First-principles data

r2SCAN+D3(BJ) predicts that zirconium at the scandium position (Zr(Sc)) (site 2 of 2) in Ag₅Sc₄Mg (P4/mmm, #123) (sublattice concentration 1/16) (remark: doubtful: it includes the strain energy of another functional's geometry) has a substitution energy E_sub of 0.8 eV. DFT-r2SCAN gives selenium at the sulfur position (Se(S)) (next to 1 Ag, 1 Ga and 2 Zn) in GaZnAgS₃ (Cm, #8) (sublattice concentration 1/18) a substitution energy E_sub of 0.3 eV. r2SCAN+D4 predicts that phosphorus at the oxygen position (P(O)) in AgRbO₂ (C2/c, #15) (sublattice concentration 1/16) (remark: doubtful: it includes the strain energy of another functional's geometry) has a substitution energy E_sub of 2.6 eV. r2SCAN+rVV10 predicts that gallium at the nickel position (Ga(Ni)) in Al₂CuNiPt₂Ti₂ (P4̄m2, #115) (sublattice concentration 1/4) has a substitution energy E_sub of 0.6 eV. r2SCAN-L predicts that Al substituting for Ru in RuB2 (Pmmn) (1 in 8) has a substitution energy E_sub of 1.5 eV. DFT-HSE06 gives substitutional arsenic (As(Si)) (site 7 of 7) in silicon (P222₁, #17) (sublattice concentration 1/36) (remark: doubtful: it includes the strain energy of another functional's geometry) a substitution energy E_sub of 0.7 eV. r2SCAN+D3(BJ)-ATM gives fluorine at the oxygen position (F(O)) in BiCaO₂I (Cmcm, #63) (sublattice concentration 1/12) a substitution energy E_sub of 0.5 eV. PET-MAD-S 1.6 (machine-learned potential) gives niobium at the molybdenum position (Nb(Mo)) in FeMoTi₆ (I4/mmm, #139) (sublattice concentration 1/4) a substitution energy E_sub of 0.9 eV. HSE06+D3(BJ) gives chlorine at the selenium position (Cl(Se)) (site 2 of 2) in selenium monosulfide (P2₁2₁2₁, #19) (sublattice concentration 1/16) (remark: doubtful: it includes the strain energy of another functional's geometry) a substitution energy E_sub of 0.4 eV. DFT-PBEsol gives lithium at the zinc position (Li(Zn)) (14-fold site) in Zn₃Cu₂Nb (P4/mmm, #123) (sublattice concentration 1/12) (remark: doubtful) a substitution energy E_sub of 0.0 eV. PET-OMat-S (machine-learned potential) gives tin at the arsenic position (Sn(As)) (site 5 of 6) in In₇As₆Sb (P1, #1) (sublattice concentration 1/12) a substitution energy E_sub of 1.1 eV. DFT (LDA) gives Sb substituting for Sn (next to 4 Ge) in Sn2Ge9Si (Cm) (1 in 4) (remark: doubtful: it includes the strain energy of another functional's geometry) a substitution energy E_sub of 0.5 eV. PET-OMat-S (machine-learned potential) predicts that lanthanum at the barium position (La(Ba)) (12-fold site) in IrSr₆Ba₈ (R3̄, #148) (sublattice concentration 1/16) has a substitution energy E_sub of 0.8 eV. PET-MAD-S 1.6 (machine-learned potential) gives tungsten at the titanium position (W(Ti)) in α2-trititanium aluminide (sublattice concentration 1/18) a substitution energy E_sub of 0.6 eV. DFT-r2SCAN predicts that Ge substituting for Al (site 2 of 3) in CoAl5 (P-3m1) (1 in 20) (remark: doubtful) has a substitution energy E_sub of 0.6 eV. PET-OMAD-S (machine-learned potential) predicts that cadmium at the magnesium position (Cd(Mg)) in Rh₃MgB (C2, #5) (sublattice concentration 1/6) has a substitution energy E_sub of 0.9 eV. r2SCAN+SOC gives rhenium at the tungsten position (Re(W)) in β-tungsten monoboride (Cmcm, #63) (sublattice concentration 1/14) (remark: doubtful: it includes the strain energy of another functional's geometry) a substitution energy E_sub of 0.6 eV. PET-OMat-S (machine-learned potential) predicts that Cl substituting for Se (site 1 of 4) in TaWS2Se2 (Pm) (1 in 8) (remark: doubtful: it includes the strain energy of another functional's geometry) has a substitution energy E_sub of 0.5 eV. DFT-r2SCAN predicts that cobalt at the platinum position (Co(Pt)) in AgPt₂Y₅ (Fmmm, #69) (sublattice concentration 1/8) has a substitution energy E_sub of 2.8 eV. HSE06+D3(BJ) predicts that oxygen at the sulfur position (O(S)) in 1T-niobium disulfide (sublattice concentration 1/18) (remark: doubtful: it includes the strain energy of another functional's geometry) has a substitution energy E_sub of -1.6 eV. DFT-r2SCAN predicts that ruthenium at the molybdenum position (Ru(Mo)) in molybdenum phosphide (P6̄m2, #187) (sublattice concentration 1/27) (remark: doubtful) has a substitution energy E_sub of 0.9 eV. DFT-PBEsol gives silicon at the gallium position (Si(Ga)) (site 2 of 3) in Ga₄Zn₃La₂Mg (C222, #21) (sublattice concentration 1/12) a substitution energy E_sub of 0.2 eV. r2SCAN+D3(BJ) gives F substituting for O (site 3 of 7) in GeSi4O10 (Cm) (1 in 20) a substitution energy E_sub of 3.2 eV. SOGGA gives Mg substituting for Na (site 1 of 3) in Na2ZrSe3 (C2/m) (1 in 12) (remark: doubtful: it includes the strain energy of another functional's geometry) a substitution energy E_sub of 0.4 eV.